Calculated properties

compound & case & method & result \\
\hline
polar orthorhombic (Pca21) ZrO2 with Ce on 6.25% of the cation sites & (001) film at +2% biaxial strain, one quasi-random Zr30Ce2O64 cell & r2SCAN+rVV10 & Q_Bader(Ce), mean 2.42 e; Q_Bader(Zr), mean 2.69 e; Q_Bader(O), mean -1.34 e \\
Ce-substituted Pca2₁ HfO2, 6.25% of cation sites & (001) film, +3% biaxial strain, one Hf30Ce2O64 SQS & r2SCAN+rVV10 & Q_Bader(Ce), mean 2.42 e; Q_Bader(Hf), mean 2.74 e; Q_Bader(O), mean -1.36 e \\